formula, space group, case, functional, result
MgCr5S8, "I-4m2, No. 119", -, HSE, electronic permittivity 7.68; refractive index 2.77; birefringence 0.022; reflectance below the gap 0.221; electronic polarisability 42.6 Å³ per formula unit
AgMgZnF6, "C2/c, No. 15", -, r²SCAN, mean on site force constant (Ag) 189 N/m; mean on site force constant (Mg) 195 N/m; mean on site force constant (Zn) 191 N/m; mean on site force constant (F) 108 N/m
Y2PdO4, "Pbca, No. 61", -, r²SCAN, mean phonon frequency (Y) 193 cm-1; mean phonon frequency (Pd) 182 cm-1; mean phonon frequency (O) 423 cm-1
Ga2Te3, "I41md, No. 109", -, r2SCAN+rVV10 and r2SCAN, strongest Raman line 132 cm-1; strongest Raman line percent of area 73; strongest Raman line efficiency 7500 ×10⁻⁹ per cm per sr; total Raman efficiency 10000 ×10⁻⁹ per cm per sr; mean electronic permittivity 7.23
BaGaF5, "P212121, No. 19", 300 K, r²SCAN, lattice thermal conductivity 1.2 W/(m K); isotopically pure lattice thermal conductivity 1.3 W/(m K); lattice thermal conductivity in 100 nm grains 1.1 W/(m K); lattice thermal diffusivity 0.49 mm²/s; isochoric heat capacity 2.54 MJ/(m³ K); heat capacity weighted anharmonic linewidth percent of frequency 4.0
monoclinic NaSbS2, "C2/c, No. 15", -, r²SCAN, highest polar longitudinal frequency 342 cm-1
KCu4S3, "P4/mmm, No. 123", -, r²SCAN, "rms displacement at 298 K (K, c) 0.143 Å; rms displacement at 298 K (K, perpendicular to c) 0.140 Å; rms displacement at 298 K (Cu, c) 0.165 Å; rms displacement at 298 K (Cu, perpendicular to c) 0.141 Å; rms displacement at 298 K (S, c) 0.112 Å; rms displacement at 298 K (S, perpendicular to c) 0.107 Å"
Mg2CoTa2O8, C2/c, -, r2SCAN+U, rms displacement along one axis at 0 K (Mg) 0.050 Å; rms displacement along one axis at 0 K (Co) 0.041 Å; rms displacement along one axis at 0 K (Ta) 0.028 Å; rms displacement along one axis at 0 K (O) 0.054 Å